Calculated properties

Si1 Te1 Y2 (P4/mmm) was studied in PBEsol, where its bulk modulus equals 71 GPa. Sn2HfSiO8 (Cmm2) was studied in PET-OMAD-S (machine-learned potential), where its bulk modulus equals 214 GPa. Within PET-OMAD-S (machine-learned potential), C1 N1 Ta1 V3 (Imm2) is found to have a bulk modulus of 210 GPa. Within PBEsol, Au1 Cu1 Hf1 Zn1 (F-43m) is found to have a bulk modulus of 152 GPa. Al1 O5 S1 Sb1 Zn2 (P1) was studied in MACE-MPA-0+D3(BJ) (machine-learned potential), where its bulk modulus equals 135 GPa. Within PET-OMat-S (machine-learned potential), Ge2 La2 Rh1 Ru1 (P-4m2) is found to have a bulk modulus of 63 GPa. Within r²SCAN, B2 PdCu (Pm-3m) is found to have a bulk modulus of 174 GPa. Si6 Ta1 Ti1 V1 (Fmm2) was studied in PBEsol, where its bulk modulus equals 173 GPa. Bi3 Ga1 Hf2 (P-4m2) was studied in PET-MAD-S 1.6 (machine-learned potential), where its bulk modulus equals 79 GPa. Within MACE-MPA-0 (machine-learned potential), As1 Cd1 P1 Sn1 (R3m) is found to have a bulk modulus of 45 GPa. Within PET-OMAD-S (machine-learned potential), Al3 As2 In2 P3 (R3m) is found to have a bulk modulus of 69 GPa. Within MACE-MPA-0 (machine-learned potential), Co1 Cs2 Ni1 Pd1 S4 (C2/m) (remark: doubtful: it relaxed to a cell whose proportions differ from the given one's by over 8%) is found to have a bulk modulus of 18 GPa. Within PBEsol, Hf1 Ti1 Zr6 (Cmmm) is found to have a bulk modulus of 97 GPa. Within PBEsol, Hf2NiAg (Fm-3m) is found to have a bulk modulus of 148 GPa. Within PBEsol, La2 O6 Sr1 Ti1 (R-3) is found to have a bulk modulus of 104 GPa. Au1 Ru2 Sc3 (Cmmm) was studied in PBEsol, where its bulk modulus equals 148 GPa. Within N12, Ba2 Ca1 Te3 (P-3m1) is found to have a bulk modulus of 32 GPa. Ni1 Ru2 (I4/mmm) was studied in SOGGA, where its bulk modulus equals 297 GPa. Within SevenNet-l3i5 (machine-learned potential), CaPbCdO2Br2 (Cm) is found to have a bulk modulus of 27 GPa. Al1 C2 Ta1 (P4/mmm) was studied in PBEsol, where its bulk modulus equals 272 GPa. Cu3 Ir1 (Pmmm) was studied in AM05, where its bulk modulus equals 206 GPa. Within PBEsol, Ge2 In2 La1 (P-3m1) is found to have a bulk modulus of 61 GPa. Within MACE-MPA-0 (machine-learned potential), La1 S2 Sc1 (P4/mmm) is found to have a bulk modulus of 82 GPa. Within MACE-MPA-0 (machine-learned potential), As2 K1 Mg2 Na1 (P4mm) is found to have a bulk modulus of 30 GPa. Au1 Ni1 Pt8 (P4/m) was studied in MACE-MPA-0 (machine-learned potential), where its bulk modulus equals 229 GPa. Within PBEsol, P3 Sb1 Y4 (Cmmm) is found to have a bulk modulus of 84 GPa. Al1 Ni1 Zn1 Zr1 (P-3m1) was studied in PBEsol, where its bulk modulus equals 132 GPa. Within PET-OMat-S (machine-learned potential), Mo3W2Al (P4/mmm) is found to have a bulk modulus of 225 GPa. Within PET-MAD-S 1.6 (machine-learned potential), Li1 Os1 Sn1 V1 (F-43m) is found to have a bulk modulus of 162 GPa. Within SevenNet-l3i5 (machine-learned potential), N4 Ti4 Zr1 (I4/m) is found to have a bulk modulus of 238 GPa. Within PBEsol, SrAu2Zn (R-3m) is found to have a bulk modulus of 60 GPa. Hf1 Ni3 Zn4 (I4/mmm) was studied in MACE-MPA-0 (machine-learned potential), where its bulk modulus equals 128 GPa.